Crystal & Space group & System & Method & Calculated max. energy gap near E_F [eV] & Calculated highest occupied to lowest unoccupied eigenvalue gap [eV] \\
\hline
ordered CdSe0.625Te0.375 & Pm & P(Se) (site 1 of 5), on 1 of 10 sublattice sites & GGA-PBEsol & 0.313 & 0.000 \\
Al2GaP2Sb & Imm2 & Se(Sb), on 1 of 5 sublattice sites & LDA & 0.915 & 0.000 \\